With r²SCAN+U, we obtain for rhombohedral Co10Ba3O17 in R-3m, rhombohedral a mean vibrational frequency of 348 cm⁻¹, a Debye temp. (from avg. phonon frequency) of 668 K, a largest frequency gap in the phonon band structure of 74 cm⁻¹, a zero-point energy (ZPE) of 64.7 meV per atom and a heat capacity per unit mass at constant volume and 298 K of 0.456 kJ/(kg K).
Calculations on hexagonal FrAs4O6Cl in P6/mmm, hexagonal (at T = 300 K) with r²SCAN+rVV10 yield a κ-weighted median phonon group velocity for transport along the least conductive direction of 2.2 km s⁻¹ and a median lifetime of heat-carrying phonons along the direction of lowest thermal conductivity of 15 ps.
With r²SCAN + SOC, we obtain for hole carriers in monoclinic HfGe2O6 in C2/c, monoclinic a highest power factor normalised by the relaxation time at 300 K of 9.7 ×10¹⁰ W/(m K² s), a highest power factor normalised by the relaxation time at 600 K of 15 ×10¹⁰ W/(m K² s) and a highest power factor normalised by the relaxation time at 900 K of 17 ×10¹⁰ W/(m K² s).
With HSE06 + SOC, we obtain for electrons in SrBi2Ta2O9 in Cmc21 a highest power factor normalised by the relaxation time at 300 K of 5.4 ×10¹⁰ W/(m K² s), a highest power factor normalised by the relaxation time at 600 K of 16 ×10¹⁰ W/(m K² s) and a highest power factor normalised by the relaxation time at 900 K of 27 ×10¹⁰ W/(m K² s).
Calculations on CaNbSi2O7 in C2 with r²SCAN and HSE06 yield a highest longitudinal-optic (LO) polar mode frequency of 1101 cm⁻¹.
With HSE06 + SOC, we obtain for electrons in Cd4BeTe5 in I-4 a Seebeck coefficient at 600 K and a carrier concentration of 1e+18 cm⁻³ of -317 uV/K, a Seebeck coefficient at 600 K and a carrier concentration of 1e+19 cm⁻³ of -141 uV/K and a Seebeck coefficient at 600 K and a carrier concentration of 1e+20 cm⁻³ of -45 uV/K.
Calculations on trigonal RhRb2F6 in P-3m1, trigonal with r2SCAN meta-GGA yield a maximum phonon frequency of 626 cm⁻¹, a maximum ωLO(Γ) of 625 cm⁻¹, a mean vibrational frequency of 232 cm⁻¹, a Debye temp. (from avg. phonon frequency) of 444 K, a largest frequency gap in the phonon band structure of 123 cm⁻¹ and a zero-point energy (ZPE) of 43.1 meV per atom.
With r²SCAN+rVV10 and r²SCAN, we obtain for cubic BiK3S3 in P213, cubic (remark: signs depend on the cell's orientation) a piezo coefficient d14 of 4.0 pC/N.
With r²SCAN + SOC, we obtain for hole carriers in monoclinic K2B2S7 in C2/c, monoclinic a Seebeck coefficient at 900 K and a carrier concentration of 1e+18 cm⁻³ of 766 uV/K, a Seebeck coefficient at 900 K and a carrier concentration of 1e+19 cm⁻³ of 568 uV/K, a Seebeck coefficient at 900 K and a carrier concentration of 1e+20 cm⁻³ of 371 uV/K and a Seebeck coefficient at 900 K and a carrier concentration of 1e+21 cm⁻³ of 181 uV/K.
Calculations on cubic Co20Mn3B6 in Fm-3m, cubic with r2SCAN meta-GGA yield an average second-order on-site IFC of Mn atoms of 145 N/m, an average second-order on-site IFC of Co atoms of 192 N/m and an average second-order on-site IFC of B atoms of 162 N/m.
Calculations on electron carriers in triclinic BiGeF5 in P1, triclinic with r²SCAN + SOC yield a highest power factor normalised by the relaxation time at 300 K of 7.7 ×10¹⁰ W/(m K² s), a highest power factor normalised by the relaxation time at 600 K of 11 ×10¹⁰ W/(m K² s) and a highest power factor normalised by the relaxation time at 900 K of 13 ×10¹⁰ W/(m K² s).
Calculations on cubic RuHfTe in F-43m, cubic (at T = 600 K) with r2SCAN meta-GGA yield a 3rd-order/2nd-order force ratio in percent for thermal displacements with classical statistics of 18, a percentage of the inverse lifetime of heat-carrying phonons due to four-phonon collisions of 6 and a percentage of lattice thermal conductivity from wave-like tunnelling of 1.
With r2SCAN meta-GGA, we obtain for triclinic AlBaSi5O2N7 in P1, triclinic (at T = 600 K) a lattice component of thermal conductivity (κl) of 4.2 W/(m·K), a kL (no isotope scattering) of 4.2 W/(m·K), a lattice thermal conductivity of a polycrystal with 100 nm grains of 3.7 W/(m·K), a lattice thermal diffusivity αL of 1.5 mm²/s, an isochoric heat capacity Cv of 2.85 MJ/(m³ K) and a heat-capacity-weighted anharmonic linewidth (% of frequency) of 2.0.
With r²SCAN+rVV10, we obtain for monoclinic ZnBa2SbAs in P21/m, monoclinic an rms vibrational amplitude of Ba in the a direction at 298 K of 0.143 Å, a √⟨u_b²⟩ of Ba at 298 K of 0.108 Å, an rms thermal displacement of Ba atoms parallel to c at 298 K of 0.116 Å, an rms vibrational amplitude of Zn in the a direction at 298 K of 0.119 Å, a √⟨u_b²⟩ of Zn at 298 K of 0.124 Å and an rms thermal displacement of Zn atoms parallel to c at 298 K of 0.128 Å.
With r2SCAN meta-GGA, we obtain for monoclinic RuBiS in P21/c, monoclinic an rms vibrational amplitude of Bi in the a direction at 298 K of 0.065 Å, a √⟨u_b²⟩ of Bi at 298 K of 0.063 Å, an rms thermal displacement of Bi atoms parallel to c at 298 K of 0.065 Å, an rms vibrational amplitude of Ru in the a direction at 298 K of 0.057 Å, a √⟨u_b²⟩ of Ru at 298 K of 0.057 Å and an rms thermal displacement of Ru atoms parallel to c at 298 K of 0.057 Å.
With r2SCAN meta-GGA, we obtain for rhombohedral Ga4HgP4Se in R3m, rhombohedral (at T = 300 K) a κ-weighted median phonon group velocity for transport along the least conductive direction of 1.7 km s⁻¹ and a median lifetime of heat-carrying phonons along the direction of lowest thermal conductivity of 10 ps.